Simulation summary

When an Ag interstitial in Ga₃AlP₄ (space group No. 215) (an ordered alloy, with the pure elements as reservoirs) is calculated with HSE06 hybrid DFT (remark: a lower state may be missing; not checked against measurements), the formation energy with Fermi level in mid gap is 2.46 eV, the most stable charge with Fermi level in mid gap is 1 e, the formation energy with Fermi level at valence band top (charge +1) is 1.31 eV and the formation energy with Fermi level at valence band top (charge -1) is 5.18 eV.
When Mg-site Ta in MgZnO₂ (space group No. 26) (an ordered alloy, with the pure elements as reservoirs) is calculated with r2SCAN with HSE06 band edges (remark: an unsure finite-size correction; not checked against measurements), the formation energy with Fermi level in mid gap is -0.61 eV and the most stable charge with Fermi level in mid gap is 3 e.
We ran HSE06 hybrid DFT on Be on Pb's site in tetragonal PbTiO3 (space group P4mm) (with the pure elements as reservoirs) (remark: not checked against measurements) and found that its formation energy with Fermi level in mid gap is -1.88 eV, its most stable charge with Fermi level in mid gap is 0.00 e and its formation energy with Fermi level at valence band top (charge 0) is -1.88 eV.
We ran rev-vdW-DF2 with HSE06 band edges on Ge-site Mn in quartz-type GeO₂ (with the pure elements as reservoirs) (remark: not checked against measurements) and found that its formation energy with Fermi level in mid gap is 0.73 eV and its most stable charge with Fermi level in mid gap is 1 e.
When a Co interstitial in Mg₃CdTe₄ (space group No. 215) (an ordered alloy, with the pure elements as reservoirs) is calculated with r2SCAN+rVV10 with HSE06 band edges (remark: a lower state may be missing; not checked against measurements), the formation energy with Fermi level in mid gap is 1.75 eV and the most stable charge with Fermi level in mid gap is 1 e.
We ran r2SCAN+rVV10 with HSE06 band edges on a W interstitial in MgZnSe₂ (space group No. 115) (an ordered alloy, with the pure elements as reservoirs) (remark: a lower state may be missing; not checked against measurements) and found that its formation energy with Fermi level in mid gap is 5.14 eV and its most stable charge with Fermi level in mid gap is 2 e.
We ran r2SCAN+rVV10 with HSE06 band edges on an Ar interstitial in CdI2-type HfS₂ (with the pure elements as reservoirs) (remark: a lower state may be missing; not converged with the cell's size; not checked against measurements) and found that its formation energy with Fermi level in mid gap is 2.91 eV and its most stable charge with Fermi level in mid gap is 0.00 e.
We ran r2SCAN with HSE06 band edges on B-site Gd in Al₇BN₈ (space group No. 8) (an ordered alloy, with the pure elements as reservoirs) (remark: not converged with the cell's size; the guest's 4f shell is frozen; not checked against measurements) and found that its formation energy with Fermi level in mid gap is -1.80 eV and its most stable charge with Fermi level in mid gap is 0.00 e.
We ran r2SCAN with HSE06 band edges on a Ni interstitial in HfSiO₄ (space group No. 141) (in the growth that favours it most, with chemical potentials relative to the elements of 0 eV for Ni) (remark: a lower state may be missing; not checked against measurements) and found that its formation energy with Fermi level in mid gap is 3.53 eV.
We ran HSE06 hybrid DFT on Al-site Rh in In₃AlAs₄ (space group No. 215) (an ordered alloy, with the pure elements as reservoirs) (remark: a hybrid suits this metal reservoir poorly; not checked against measurements) and found that its formation energy with Fermi level in mid gap is 2.10 eV, its most stable charge with Fermi level in mid gap is 0.00 e, its formation energy with Fermi level at valence band top (charge +2) is 1.54 eV, its formation energy with Fermi level at valence band top (charge +1) is 1.66 eV, its formation energy with Fermi level at valence band top (charge 0) is 2.10 eV and its formation energy with Fermi level at valence band top (charge -1) is 2.81 eV.
When a Cr interstitial in MgZn₃Se₄ (space group No. 215) (an ordered alloy, with the pure elements as reservoirs) is calculated with rev-vdW-DF2 with HSE06 band edges (remark: a lower state may be missing; not checked against measurements), the formation energy with Fermi level in mid gap is 2.04 eV and the most stable charge with Fermi level in mid gap is 1 e.
We ran r2SCAN with HSE06 band edges on Ca on Zn's site in Zn4SeS3 (space group P-43m) (an ordered alloy, with the pure elements as reservoirs) (remark: not checked against measurements) and found that its formation energy with Fermi level in mid gap is -1.62 eV and its most stable charge with Fermi level in mid gap is 0.00 e.
When Ti-site Pd in tetragonal perovskite BaTiO₃ (with the pure elements as reservoirs) is calculated with rev-vdW-DF2 with HSE06 band edges (remark: the perfect host is probably unstable at 0 K; not checked against measurements), the formation energy with Fermi level in mid gap is 8.72 eV and the most stable charge with Fermi level in mid gap is 0.00 e.
We ran HSE06 hybrid DFT on In-site Ag in InAlP₂ (space group No. 115) (with the pure elements as reservoirs) (remark: not checked against measurements) and found that its formation energy with Fermi level in mid gap is 2.12 eV, its most stable charge with Fermi level in mid gap is -2 e, its formation energy with Fermi level at valence band top (charge +1) is 2.75 eV, its formation energy with Fermi level at valence band top (charge 0) is 2.86 eV, its formation energy with Fermi level at valence band top (charge -1) is 3.37 eV and its formation energy with Fermi level at valence band top (charge -2) is 4.38 eV.
We ran HSE06 hybrid DFT on Al-site Re in InAl₃P₄ (space group No. 215) (an ordered alloy, with the pure elements as reservoirs) (remark: a hybrid suits this metal reservoir poorly; not checked against measurements) and found that its formation energy with Fermi level in mid gap is 3.40 eV, its most stable charge with Fermi level in mid gap is 0.00 e, its formation energy with Fermi level at valence band top (charge +2) is 2.20 eV, its formation energy with Fermi level at valence band top (charge +1) is 2.48 eV, its formation energy with Fermi level at valence band top (charge 0) is 3.40 eV and its formation energy with Fermi level at valence band top (charge -1) is 5.46 eV.
We ran rev-vdW-DF2 with HSE06 band edges on an Au interstitial in trigonal Te (with the pure elements as reservoirs) (remark: an unsure finite-size correction; a lower state may be missing; not checked against measurements) and found that its formation energy with Fermi level in mid gap is 0.96 eV and its most stable charge with Fermi level in mid gap is 1 e.
When Nb-site Pd in ferroelectric LiNbO₃ (space group No. 161) (with the pure elements as reservoirs) is calculated with r2SCAN with HSE06 band edges (remark: not checked against measurements), the formation energy with Fermi level in mid gap is 9.65 eV and the most stable charge with Fermi level in mid gap is -1 e.
When a Mo interstitial in Ge₄Se₃S (space group No. 2) (an ordered alloy, in the growth that favours it most, with chemical potentials relative to the elements of -1.78 eV for Mo) is calculated with r2SCAN+rVV10 with HSE06 band edges (remark: a lower state may be missing; not checked against measurements), the formation energy with Fermi level in mid gap is 4.08 eV.
We ran rev-vdW-DF2 with HSE06 band edges on a Ru interstitial in Al₈SbAs₇ (space group No. 216) (an ordered alloy, with the pure elements as reservoirs) (remark: a lower state may be missing; not checked against measurements) and found that its formation energy with Fermi level in mid gap is 2.25 eV and its most stable charge with Fermi level in mid gap is 1 e.
We ran r2SCAN with HSE06 band edges on Li on Al's site in InAl3As4 (space group P-43m) (an ordered alloy, with the pure elements as reservoirs) (remark: not checked against measurements) and found that its formation energy with Fermi level in mid gap is 1.04 eV and its most stable charge with Fermi level in mid gap is -2 e.